Simulation summary

HSE gives F on O's site next to Nb on Hf's site in monoclinic HfO2 [P21/c] (charge +1, spin 1/2, on the O site with 3 Hf at a mean 2.08 Å, about C1 symmetry, nucleus: Nb with 6 O at 1.99 to 2.21 Å and 1 F at 2.22 Å, part of the defect and with the most spin) (remark: transition-metal guests' couplings missed their lab check; the orbital term is left out, and may be large) an axial ⁹³Nb hyperfine coupling b (A∥ = a + 2b) of -110 MHz.